Calculated properties

NaCuS (Cmcm) was studied in HSE06, where its calculated direct gap Eg^dir equals 2.14 eV.

Within HSE06, tritin tetraoxide (Sn3O4) (Pccn) is found to have a calculated direct gap Eg^dir of 2.74 eV.

sodium magnesium trifluoride (NaMgF3) (Cmcm) was studied in r²SCAN, where its calculated direct gap Eg^dir equals 7.91 eV.

Ba2IrH5 (Pmn2_1) was studied in HSE06, where its calculated direct gap Eg^dir equals 1.33 eV.